Computed values

CdAg2SiTeSe3 (space group Cm, #8), Bi_Te center | r2SCAN+rVV10, against HSE06's band edges | donor ionization energy 0.94 eV | acceptor ionization energy 0.99 eV | ionisation energy of the defect's deepest level with respect to the closer band edge 0.27 eV
Hg2AgBS4 (space group Pmn21, #31), As_S center | r2SCAN, against HSE06's band edges | donor ionization energy 0.88 eV | acceptor ionization energy 0.80 eV | ionisation energy of the defect's deepest level with respect to the closer band edge 0.80 eV
MgB7 (space group Imma, #74), H_i center | r2SCAN, against HSE06's band edges | donor ionization energy 0.15 eV | ionisation energy of the defect's deepest level with respect to the closer band edge 0.15 eV | acceptor ionization energy 2.01 eV | H⁺ interstitial formation energy at the valence band edge -0.13 eV
Ca3Si2O7 (space group P21/c, #14), Cu_i center | r2SCAN, against HSE06's band edges | donor ionization energy 1.75 eV | acceptor ionization energy 4.74 eV | ionisation energy of the defect's deepest level with respect to the closer band edge 1.75 eV
Zn2SiO4 (space group Pbca, #61), Ta_Si center | r2SCAN, against HSE06's band edges | donor ionization energy 0.09 eV | ionisation energy of the defect's deepest level with respect to the closer band edge 0.09 eV
Mg3Se2S (space group Cc, #9), Ti_Mg center | r2SCAN+rVV10, against HSE06's band edges | donor ionization energy 1.55 eV | ionisation energy of the defect's deepest level with respect to the closer band edge 1.55 eV
Sc2Se3 (space group Fddd), interstitial Cl | r2SCAN, against HSE06's band edges | donor ionization energy 0.35 eV | acceptor ionization energy 1.11 eV | ionisation energy of the defect's deepest level with respect to the closer band edge 0.35 eV
alacranite (As8S9), Cl_i center | r2SCAN+rVV10, against HSE06's band edges | donor ionization energy 1.58 eV | acceptor ionization energy 0.90 eV | ionisation energy of the defect's deepest level with respect to the closer band edge 0.90 eV
Y2O4 (space group C2/m, #12), H_i center | r2SCAN, against HSE06's band edges | donor ionization energy 3.69 eV | ionisation energy of the defect's deepest level with respect to the closer band edge 2.05 eV | acceptor ionization energy 2.05 eV | E_f(H_i⁺) at the VBM referenced to H2(g) -1.24 eV
wurtzite SiC, Mn_Si center | r2SCAN, against HSE06's band edges | donor ionization energy 1.79 eV | acceptor ionization energy 1.82 eV
tetragonal MoBaO4, Cl_i center | r2SCAN, against HSE06's band edges | donor ionization energy 3.63 eV | acceptor ionization energy 1.95 eV | ionisation energy of the defect's deepest level with respect to the closer band edge 1.95 eV
TaAlO4 (space group C2/m, #12), F_i center | r2SCAN, against HSE06's band edges | donor ionization energy 4.13 eV | ionisation energy of the defect's deepest level with respect to the closer band edge 1.61 eV | acceptor ionization energy 1.61 eV
CdMg4Se5 (space group P3m1, #156), As_Se center | r2SCAN+rVV10, against HSE06's band edges | donor ionization energy 2.24 eV | acceptor ionization energy 1.03 eV | ionisation energy of the defect's deepest level with respect to the closer band edge 1.03 eV
InP, H_i center | r2SCAN, against HSE06's band edges | donor ionization energy 0.19 eV | ionisation energy of the defect's deepest level with respect to the closer band edge 0.19 eV | acceptor ionization energy 1.16 eV | H⁺ interstitial formation energy at the valence band edge 1.07 eV
AsS2 (space group P21, #4), P_S center | r2SCAN+rVV10, against HSE06's band edges | donor ionization energy 1.40 eV | acceptor ionization energy 0.68 eV | ionisation energy of the defect's deepest level with respect to the closer band edge 0.68 eV
MoSr3O6 (space group R-3, #148), Na_Sr center | r2SCAN, against HSE06's band edges | donor ionization energy 2.77 eV | acceptor ionization energy 1.33 eV | ionisation energy of the defect's deepest level with respect to the closer band edge 1.33 eV
AlInP2 (space group P-4m2, #115), Cr_In center | r2SCAN, against HSE06's band edges | donor ionization energy 1.76 eV | acceptor ionization energy 1.27 eV | ionisation energy of the defect's deepest level with respect to the closer band edge 1.00 eV | defect luminescence band maximum 1.12 eV | classical capture barrier 2.17 eV
SnCdAg2Se2S2 (space group C2, #5), Bi_S center | r2SCAN+rVV10, against HSE06's band edges | donor ionization energy 0.32 eV | ionisation energy of the defect's deepest level with respect to the closer band edge 0.32 eV
SiSeS (space group P21/c), Sb on Si's site | r2SCAN+rVV10, against HSE06's band edges | donor ionization energy 2.50 eV | acceptor ionization energy 1.70 eV | ionisation energy of the defect's deepest level with respect to the closer band edge 1.70 eV
AlIn2Sb3 (space group I-4m2, #119), C_i center | r2SCAN+rVV10, against HSE06's band edges | donor ionization energy 0.54 eV | acceptor ionization energy 0.40 eV | ionisation energy of the defect's deepest level with respect to the closer band edge 0.40 eV
NiSi64 (space group R-3m), interstitial Ag | a hydrogen-like model (on r2SCAN's band mass) (remark: a hydrogen-like estimate) | donor ionization energy 0.05 eV | ionisation energy of the defect's deepest level with respect to the closer band edge 0.05 eV
InGeSe3 (space group P-31m, #162), Ag_i center | a hydrogen-like model (on r2SCAN+rVV10's band mass) (remark: a hydrogen-like estimate) | donor ionization energy 0.01 eV | ionisation energy of the defect's deepest level with respect to the closer band edge 0.01 eV
ZnMg4Se5 (space group R3m, #160), Sn_Se center | r2SCAN+rVV10, against HSE06's band edges | donor ionization energy 1.19 eV | acceptor ionization energy 2.15 eV | ionisation energy of the defect's deepest level with respect to the closer band edge 1.45 eV
TaBiO4 (space group Pnna, #52), S_i center | r2SCAN, against HSE06's band edges | donor ionization energy 2.04 eV | acceptor ionization energy 2.59 eV | ionisation energy of the defect's deepest level with respect to the closer band edge 2.04 eV
AlN, Ge_N center | r2SCAN, against HSE06's band edges | donor ionization energy 3.11 eV | acceptor ionization energy 3.11 eV | ionisation energy of the defect's deepest level with respect to the closer band edge 2.49 eV | defect luminescence band maximum 2.43 eV | classical capture barrier 2.18 eV
Sr2BaO3 (space group P-3m1, #164), Cu_Sr center | r2SCAN, against HSE06's band edges | donor ionization energy 3.16 eV | acceptor ionization energy 1.93 eV | ionisation energy of the defect's deepest level with respect to the closer band edge 1.93 eV
Al2MgGeN4 (space group I-42m, #121), Fe_i center | r2SCAN, against HSE06's band edges | donor ionization energy 1.49 eV | acceptor ionization energy 4.53 eV | ionisation energy of the defect's deepest level with respect to the closer band edge 1.99 eV
Ga7ScN8 (space group Cm, #8), As_i center | r2SCAN, against HSE06's band edges | donor ionization energy 1.49 eV | acceptor ionization energy 2.53 eV | ionisation energy of the defect's deepest level with respect to the closer band edge 1.57 eV
MoIn6O12 (space group R-3, #148), O_i center | r2SCAN, against HSE06's band edges | donor ionization energy 2.17 eV | acceptor ionization energy 2.19 eV | ionisation energy of the defect's deepest level with respect to the closer band edge 1.50 eV
Ti3Y2O9 (space group Pnma, #62), Pd_Y center | r2SCAN, against HSE06's band edges | donor ionization energy 2.29 eV | acceptor ionization energy 1.66 eV | ionisation energy of the defect's deepest level with respect to the closer band edge 1.66 eV
open-framework Si (Si24), P_Si center | a hydrogen-like model (on r2SCAN's band mass) (remark: a hydrogen-like estimate) | donor ionization energy 0.03 eV | ionisation energy of the defect's deepest level with respect to the closer band edge 0.03 eV
AlCd2AgSe4 (space group I-42m, #121), Al_Cd center | a hydrogen-like model (on r2SCAN's band mass) (remark: a hydrogen-like estimate) | donor ionization energy 0.02 eV | ionisation energy of the defect's deepest level with respect to the closer band edge 0.02 eV